{"compound": "Al12Nb", "space_group": "Im-3", "method": "r2SCAN with the coupling to phonons", "Sommerfeld coefficient γ in r2SCAN [mJ/(mol K²)]": 30.30}
{"compound": "CrMoB4", "space_group": "R3m", "method": "r2SCAN with the coupling to phonons", "Sommerfeld coefficient γ in r2SCAN [mJ/(mol K²)]": 6.60}